{"compound": "C8H11N5", "space_group": "P-1", "method": "HSE06", "calculated energy gap [eV]": 4.34}
{"compound": "lanthanum scandium indium oxide (La2ScInO)", "space_group": "P4/mmm", "method": "r2SCAN", "calculated energy gap [eV]": 0.00}
{"compound": "calcium gallium iodide (CaGa2I8)", "space_group": "C2/m", "method": "HSE06", "calculated energy gap [eV]": 3.18}
{"compound": "Ca2TeS", "space_group": "R-3m", "method": "HSE06", "calculated energy gap [eV]": 2.14}